monoclinic PuU<sub>2</sub>Rb<sub>2</sub>Te<sub>6</sub> [C2/m, #12] by r2SCAN+rVV10 => mean Bader basin volume (Rb) 30.7 Å³, mean Bader basin volume (U) 23.7 Å³, mean Bader basin volume (Pu) 23.6 Å³, mean Bader basin volume (Te) 50.2 Å³
monoclinic TaAg<sub>3</sub>Ca<sub>2</sub>O<sub>6</sub> [C2/m, #12] by r2SCAN => mean Bader basin volume (Ag) 22.3 Å³, mean Bader basin volume (Ca) 11.7 Å³, mean Bader basin volume (Ta) 9.1 Å³, mean Bader basin volume (O) 14.0 Å³
C7H5FN2S [P21/c] by r2SCAN+rVV10 => mean Bader basin volume (C) 9.5 Å³, mean Bader basin volume (H) 5.1 Å³, mean Bader basin volume (N) 15.9 Å³, mean Bader basin volume (S) 23.7 Å³, mean Bader basin volume (F) 16.8 Å³
O₆Sr₂TaTm [P2₁/c] by r2SCAN => mean Bader basin volume (Sr) 16.4 Å³, mean Bader basin volume (Tm) 11.8 Å³, mean Bader basin volume (Ta) 8.9 Å³, mean Bader basin volume (O) 14.1 Å³